{"formula": "Sr4V2O4(Se2O5)(SeO3)4", "sg": "Fdd2", "xc": "r2SCAN meta-GGA", "principal component of the electric field gradient at the vanadium site [×10²¹ V/m²]": 5.70, "EFG asymmetry parameter η at the V site": 0.91, "V NQCC (absolute value) [MHz]": 7.16, "frequency of the uppermost V NQR line [MHz]": 1.40}
{"formula": "NbO2F", "sg": "Cc", "xc": "r²SCAN + spin-orbit coupling", "spin-orbit-induced spin splitting in the valence band [meV]": 7, "spin-splitting parameter α of the valence band [eV Å]": 0.06, "SOC-induced conduction-band spin splitting [meV]": 0.00, "SOC-induced spin-splitting parameter α (conduction band) [eV Å]": 0.13}
{"formula": "Sn4InV", "sg": "P4/mcc", "xc": "r²SCAN + spin-orbit coupling", "magneto-crystalline anisotropy energy density K_MCA [MJ/m³]": -0.56, "magnetic anisotropy energy (MAE) [meV per magnetic atom]": -0.51}
{"formula": "C20H22CuN4O8", "sg": "P-1", "xc": "r²SCAN+rVV10", "principal component of the electric field gradient at the copper site [×10²¹ V/m²]": -13.0, "EFG asymmetry parameter η at the Cu site": 0.04, "Cu NQCC (absolute value) [MHz]": 69.2, "frequency of the uppermost Cu NQR line [MHz]": 34.6}
{"formula": "Sc2N", "sg": "I41/amd", "xc": "r2SCAN meta-GGA", "remark": "metallic, and in good metals electrons carry most of the heat", "electronic thermal conductivity κe at 300 K estimated using the Wiedemann-Franz law [W/m-K]": 7.5, "ratio of bulk to shear moduli (K/G)": 1.41, "longitudinal sound velocity vL [km/s]": 8.06, "vt [km/s]": 4.87, "average speed of sound [km/s]": 5.38, "θD [K]": 636, "minimum lattice thermal conductivity κ_min [W/m-K]": 1.6}
{"formula": "Sc2ZrZn3", "sg": "P-3m1", "xc": "r2SCAN meta-GGA", "11 component of the elastic stiffness tensor in Voigt notation [GPa]": 178, "12 component of the elastic stiffness tensor in Voigt notation [GPa]": 58.0, "13 component of the elastic stiffness tensor in Voigt notation [GPa]": 37.1, "33 component of the elastic stiffness tensor in Voigt notation [GPa]": 194, "44 component of the elastic stiffness tensor in Voigt notation [GPa]": 40.3, "14 component of the elastic stiffness tensor in Voigt notation [GPa]": 26.5}
{"formula": "Pd2CoK2O6", "sg": "C2/m", "xc": "r²SCAN+U", "effective density of states at the valence band edge at 300 K [cm⁻³]": 7.6e+20, "separation of the two highest valence bands in the VBM spin channel [eV]": 0.01, "E_VBM − E_VBM(opposite spin) [eV]": 0.06}
{"formula": "Mg2AcEu", "sg": "P4/mmm", "xc": "r2SCAN meta-GGA", "Ac 5f orbital occupancy per atom": 0.3, "normalized first moment of the occupied Ac 5f projected density of states about EF [eV]": -0.98}
{"formula": "PtRhCoTi", "sg": "Pmmm", "xc": "r2SCAN meta-GGA", "11 component of the elastic stiffness tensor in Voigt notation [GPa]": 351, "12 component of the elastic stiffness tensor in Voigt notation [GPa]": 164, "13 component of the elastic stiffness tensor in Voigt notation [GPa]": 177, "22 component of the elastic stiffness tensor in Voigt notation [GPa]": 283, "23 component of the elastic stiffness tensor in Voigt notation [GPa]": 174, "33 component of the elastic stiffness tensor in Voigt notation [GPa]": 338}
{"formula": "Sc2Ba3S6", "sg": "I4/mmm", "xc": "r²SCAN+rVV10 shifted to the HSE06 gap", "calculated absorption onset energy minus bandgap [eV]": 0.91, "direct-transition absorption onset at α = 10 × 10⁴ cm⁻¹ [eV]": 3.27, "α_direct at λ = 589 nm [per μm]": 0.00, "ideal solar cell efficiency for a 0.5 μm thick absorber with direct absorption only [%]": 5.0}
{"formula": "InBr2Cl", "sg": "C2", "xc": "r²SCAN+rVV10 shifted to the HSE06 gap", "direct-transition absorption onset at α = 1 × 10⁴ cm⁻¹ [eV]": 4.17, "calculated absorption onset energy minus bandgap [eV]": 0.31, "direct-transition absorption onset at α = 10 × 10⁴ cm⁻¹ [eV]": 4.58, "α_direct at λ = 589 nm [per μm]": 0.00, "ideal solar cell efficiency for a 0.5 μm thick absorber with direct absorption only [%]": 0.0}
{"formula": "ScY5", "sg": "P-62m", "xc": "r2SCAN meta-GGA", "Y 4d PDOS at EF (states/eV/Y atom)": 0.67, "Sc 3d PDOS at EF (states/eV/Sc atom)": 0.76}